Calculated properties

At the r2SCAN meta-GGA level, Sc2Ni2Tl (P4/mbm) shows a volume of 17.1 Å³ per atom. At the r2SCAN meta-GGA level, Al4GeO8 (C2/m) shows a bulk modulus of 193 GPa. According to r2SCAN meta-GGA, LaCo5Ge3 (Pnma) has a bulk modulus of 115 GPa. According to r2SCAN meta-GGA, Sr7SiN6 (Pbcn) has a calculated band-gap energy of 1.66 eV. According to r2SCAN+rVV10, Ca2HgCdS4 (I-42m) has a bulk modulus of 51 GPa. According to r2SCAN meta-GGA, TiAl2Si (I4/mmm) has a formation energy of -0.41 eV per atom. According to r2SCAN meta-GGA, TiMo (Cmmm) has a shear modulus μ of 41 GPa and a Young's modulus E of 114 GPa. At the HSE06+D3 level, Sn5Te6 (R-3m) shows a magnetic moment per atom of 0.00 μB per atom. According to r2SCAN meta-GGA, the (0001) Mo4GaAlC2 surface (P-6m2) has a surface energy σ of 2.36 J/m². According to phonons alone in r2SCAN, at 300 K, Hf2ZrC3 (P-3m1) has a mean free path of conduction electrons at 300 K with the r2SCAN meta-GGA of 22.9 nm. At the r2SCAN meta-GGA level, MoAl3 (Immm) shows a formation energy of -0.31 eV per atom. At the r2SCAN meta-GGA level, ScRu4Ga3 (Im-3m) shows a crystallographic density Dx of 9.70 g/cm^3, a decomposition energy (negative if stable) of 9 meV per atom, a crystal binding energy relative to isolated atoms of 5.15 eV per atom and a density of states at the Fermi level of 0.78 per eV per atom. According to HSE06, with r2SCAN's spin-orbit correction, strontium metagermanate (P-1) has a calculated energy gap of the photodiode's absorbing layer of 5.36 eV. At the HSEsol level, Ca2PdH4 (I4/mmm) shows a formation energy of -0.67 eV per atom. According to HSE06 hybrid DFT, LiAg6F12 (R-3) has a calculated band-gap energy of 0.00 eV. According to r2SCAN meta-GGA, AgScS2 (R3m) has a magnetic moment per atom of 0.00 μB per atom.